Simulation summary

With LDA+U, we obtain for Cu2SnSiO6 (Pmm2) (remark: not the ground state) a calculated bandgap energy of 0.80 eV.
Calculations on PbSnSSe (R-3m) (-3% biaxial strain in the (0001) plane) with r2SCAN+rVV10 yield a calculated bandgap energy of 0.00 eV.
Experimentally, Na2ZnSnS4 (tetragonal, I-4) has a band gap of 3.1 eV. Calculations on Na2ZnSnS4 (I-42m) with N12-SX yield a calculated bandgap energy of 2.73 eV.
Calculations on In3GaAl2N6 (P3m1) (+2.4% biaxial strain in the (0001) plane) with DD-r2SCANH yield a calculated bandgap energy of 2.00 eV.